[DFT-r2SCAN] Mg2Zn3Se3TeS (Cm): average volume per atom = 24.5 Å³/atom
[DFT-HSE06] NbTiCN (R3m, rhombohedral): lowest zone-center optical phonon frequency (negative if imaginary) = 178.9 1/cm
[WC] Ag2RbPS4 (I-42m): calculated Eg^dir = 1.839 eV
[LAK] BiGaO3 (Pmc21) (remark: doubtful: it includes the strain energy of another functional's geometry): formation energy = -1.73 eV/atom
[PET-OMAD-S+D3(BJ) (machine-learned potential)] K2CdSnS4 (C2, monoclinic) (remark: without LO-TO splitting): ω_max(Γ) = 357 1/cm
[DFT-PBEsol] Ti2GaB6 (R-3m, rhombohedral): electronic density of states near the Fermi level (within about 0.2 eV) = 0.196 states/eV per atom
[DFT-HSE06] TiIrGe (P-6m2, hexagonal), uniaxial strain ε = +1.5% along [0001]: lowest zone-center optical phonon frequency (negative if imaginary) = 110.4 1/cm
[PET-OMAD-S (machine-learned potential)] YAgSeS (P3m1, trigonal), superlattice period 2 + 2: formation energy = -1.28 eV/atom
[DFT-r2SCAN] La2SnSi3Sb2 (Fmmm, orthorhombic): average volume per atom = 24.2 Å³/atom
[r2SCAN+D3(BJ)] 1T-VSe2 (P-3m1), +1% uniaxial strain along [0001]: electronic density of states near the Fermi level (within about 0.2 eV) = 0.515 states/eV per atom, mean Fermi velocity ⟨vF⟩ = 1.774 10⁵ m/s, spin polarisation in the vicinity of the Fermi level = 83.99 %, largest on-site spin moment = 1.302 μ_B, strain energy per atom = 0.228 meV/atom, applied uniaxial stress (σ > 0 for tension) = 0.347 GPa
[DFT-HSE06] Ir2Cu2Ni (R-3m, rhombohedral), same cell size and shape as Ir2Cu2Pd: electronic density of states near the Fermi level (within about 0.2 eV) = 0.486 states/eV per atom, spin polarisation in the vicinity of the Fermi level = 4.18 %, largest on-site spin moment = 1.157 μ_B
[DFT-HSE06] NbTaW2Si2 (Fmm2, orthorhombic): calculated band gap = 0.00 eV
[HSE06+D3] HfZr2S6 (R-3, rhombohedral): lowest zone-center optical phonon frequency (negative if imaginary) = 61.75 1/cm
[DFT-r2SCAN] Ba4RhAsBrCl (P2/m), +2% uniaxial strain along [010]: calculated band gap = 1.11 eV
[mBJ] HfGe2TiO8 (Cmmm, orthorhombic): calculated Eg^dir = 2.842 eV
[TM] HfRuCuSi2 (I-4m2, tetragonal): electronic density of states near the Fermi level (within about 0.2 eV) = 0.648 states/eV per atom
[DFT-PBEsol] Ca2Pt5AuAl4 (Cmmm, orthorhombic) (remark: doubtful): electronic density of states near the Fermi level (within about 0.4 eV) = 0.306 states/eV per atom, mixing energy relative to CaPt3Al2 and CaAu3Al2 in the P6/mmm structure = 3.542 meV/atom
[PET-OMAD-S+D3(BJ) (machine-learned potential)] Y2Sc2AlN5 (R3m), +2% uniaxial strain along [1-100]: average volume per atom = 11.6 Å³/atom
[DFT-HSE06] Ba2ScSbO6 (Fm-3m): frequency of the highest optical mode at Γ in the computed cell = 765.2 1/cm
[DFT (LDA)] HfZrS2Se2 (Cm, monoclinic), uniaxial strain ε = +3% along [010]: calculated band gap = 0.54 eV
[vdW-DF3-opt1] Ba2Ag (I4/mcm, tetragonal): average volume per atom = 40.6 Å³/atom
[HSEsol] Al4LaY (F-43m, cubic): average volume per atom = 21.0 Å³/atom
[vdW-DF-cx] Mo2Ru2CN (Pm, monoclinic) (remark: doubtful: it includes the strain energy of another functional's geometry): formation energy = 0.01 eV/atom
[DFT (LDA)] Pb4CdSTe4 (R-3m, rhombohedral), under biaxial strain of +0.8% in the (0001) plane: strain energy per atom = 0.855 meV/atom, half-trace of the in-plane stress tensor (compression negative) = 0.562 GPa